DFT results

tantalum niobium vanadium nitride (Ta4NbVN6) (P-6, #174), neutral vacancy on the N sublattice (v(N)), relative to the pure elements, supercell of 36 atoms
functional: HSE06
remark: doubtful: it includes the strain energy of another functional's geometry
defect formation enthalpy ΔH_f: 3.0 eV